AgLuSe2 (P-3m1, No. 164) by r2SCAN -> V/N 23.3 Å^3/atom
Co2MnB (Fm-3m, No. 225) by PBE -> V/N 9.6 Å^3/atom